| crystal | symmetry | system | functional | remark | result |
|---|---|---|---|---|---|
| PtAl2 | Fm-3m | fluorite-type structure, under a constant hydrostatic pressure of 4 GPa, in tension along [100], other stresses relaxed, stress and strain counted from the hydrostatic state | r2SCAN | past the first instability in r2SCAN | transverse strain (perpendicular to the load and to [010], at 25% tensile strain) -8.6 %; transverse strain (perpendicular to the load and to [010], at 27.5% tensile strain) -9.2 %; transverse strain (perpendicular to the load and to [010], at 30% tensile strain) -9.7 %; transverse strain (perpendicular to the load and to [010], at 32.5% tensile strain) -10.2 %; transverse strain (perpendicular to the load and to [010], at 35% tensile strain) -10.5 %; transverse strain (perpendicular to the load and to [010], at 37.5% tensile strain) -11.0 % |
| boron arsenide (BAs) | #216 | under a constant hydrostatic pressure of 8 GPa, in tension along [100], other stresses relaxed, stress and strain counted from the hydrostatic state | r2SCAN | - | transverse strain (perpendicular to the load and to [010], at 1% tensile strain) -0.2 %; transverse strain (perpendicular to the load and to [010], at 2.5% tensile strain) -0.5 %; transverse strain (perpendicular to the load and to [010], at 5% tensile strain) -0.9 %; transverse strain (perpendicular to the load and to [010], at 7.5% tensile strain) -1.3 %; transverse strain (perpendicular to the load and to [010], at 10% tensile strain) -1.6 %; transverse strain (perpendicular to the load and to [010], at 12.5% tensile strain) -1.8 % |
| RuSi | Pm-3m | under a constant hydrostatic pressure of 8 GPa, in tension along [111], other stresses relaxed, stress and strain counted from the hydrostatic state | r2SCAN | past the first instability in r2SCAN | transverse strain (perpendicular to the load and to [1-10], at 10% tensile strain) -2.9 %; transverse strain (perpendicular to the load and to [1-10], at 12.5% tensile strain) -3.5 %; transverse strain (perpendicular to the load and to [1-10], at 15% tensile strain) -4.0 %; transverse strain (perpendicular to the load and to [1-10], at 17.5% tensile strain) -4.6 %; transverse strain (perpendicular to the load and to [1-10], at 20% tensile strain) -5.2 %; transverse strain (perpendicular to the load and to [1-10], at 22.5% tensile strain) -5.8 % |
| gallium nitride (GaN) | #216 | in tension along [100], other stresses relaxed | r2SCAN | past the first instability in r2SCAN | transverse strain (along [010], at 35% tensile strain) -5.4 %; transverse strain (along [010], at 37.5% tensile strain) -5.3 %; transverse strain (along [010], at 40% tensile strain) -5.3 %; transverse strain (along [010], at 42.5% tensile strain) -5.3 %; transverse strain (along [010], at 45% tensile strain) -5.2 %; transverse strain (along [010], at 47.5% tensile strain) -5.4 % |
| ZrC | Fm-3m | in tension along [110], other stresses relaxed | r2SCAN | past the first instability in r2SCAN | transverse strain (along [001], at 30% tensile strain) -5.3 %; transverse strain (along [001], at 32.5% tensile strain) -5.5 %; transverse strain (along [001], at 35% tensile strain) -5.8 %; transverse strain (along [001], at 37.5% tensile strain) -5.9 % |
| germanium (Ge) | #227 | ordered alloy formed by replacing 1 out of every 16 Ge atoms with Sb, neutral Ge15Sb cell of symmetry R3m, in tension along [111], other stresses relaxed | r2SCAN | - | transverse strain (perpendicular to the load and to [1-10], at 1% tensile strain) -0.3 %; transverse strain (perpendicular to the load and to [1-10], at 2.5% tensile strain) -0.6 %; transverse strain (perpendicular to the load and to [1-10], at 5% tensile strain) -1.0 %; transverse strain (perpendicular to the load and to [1-10], at 7.5% tensile strain) -1.3 %; transverse strain (perpendicular to the load and to [1-10], at 10% tensile strain) -1.6 %; transverse strain (perpendicular to the load and to [1-10], at 12.5% tensile strain) -1.8 % |
| W | Im-3m | ordered alloy with Mo on 1 of 16 W sites, neutral W15Mo cell of symmetry Pm-3m, in tension along [100], other stresses relaxed | r2SCAN | - | transverse strain (along [010], at 1% tensile strain) -0.3 %; transverse strain (along [010], at 2.5% tensile strain) -0.7 %; transverse strain (along [010], at 5% tensile strain) -1.3 %; transverse strain (along [010], at 7.5% tensile strain) -2.0 %; transverse strain (along [010], at 10% tensile strain) -2.7 %; transverse strain (along [010], at 12.5% tensile strain) -3.5 % |
| ruthenium dioxide (RuO2) | #136 | rutile-type structure, in tension along [001], other stresses relaxed | r2SCAN | past the first instability in r2SCAN | transverse strain (along [100], at 15% tensile strain) -3.5 %; transverse strain (along [100], at 17.5% tensile strain) -3.8 %; transverse strain (along [100], at 20% tensile strain) -4.1 %; transverse strain (along [100], at 21.2% tensile strain) -4.2 %; transverse strain (along [100], at 22.5% tensile strain) -4.3 %; transverse strain (along [100], at 23.8% tensile strain) -4.4 % |
| TiN | Fm-3m | ordered alloy with Ir on 1 of 8 Ti sites, neutral Ti7IrN8 cell of symmetry Fm-3m, in tension along [100], other stresses relaxed | r2SCAN | - | transverse strain (along [010], at 27.5% tensile strain) -4.2 % |
| palladium silicide (Pd2Si) | #189 | Fe2P-type structure, in tension along [0001], other stresses relaxed | r2SCAN | past the first instability in r2SCAN | transverse strain (along [2-1-10], at 42.5% tensile strain) -8.2 %; transverse strain (along [2-1-10], at 45% tensile strain) -8.4 %; transverse strain (along [2-1-10], at 47.5% tensile strain) -8.5 %; transverse strain (along [2-1-10], at 50% tensile strain) -8.7 % |
| copper (Cu) | #225 | ordered alloy formed by replacing 1 out of every 16 Cu atoms with Pd, neutral Cu15Pd cell of symmetry Im-3m, in tension along [110], other stresses relaxed | r2SCAN | - | transverse strain (perpendicular to the load and to [001], at 1% tensile strain) 0.1 %; transverse strain (perpendicular to the load and to [001], at 2.5% tensile strain) 0.3 %; transverse strain (perpendicular to the load and to [001], at 5% tensile strain) 0.8 %; transverse strain (perpendicular to the load and to [001], at 6.2% tensile strain) 1.1 %; transverse strain (perpendicular to the load and to [001], at 7.5% tensile strain) 1.4 %; transverse strain (perpendicular to the load and to [001], at 8.8% tensile strain) 1.8 % |
| CdSe | F-43m | in tension along [100], other stresses relaxed | r2SCAN | - | transverse strain (perpendicular to the load and to [010], at 15% tensile strain) -5.7 %; transverse strain (perpendicular to the load and to [010], at 17.5% tensile strain) -6.5 %; transverse strain (perpendicular to the load and to [010], at 20% tensile strain) -7.3 %; transverse strain (perpendicular to the load and to [010], at 22.5% tensile strain) -7.9 %; transverse strain (perpendicular to the load and to [010], at 25% tensile strain) -8.6 % |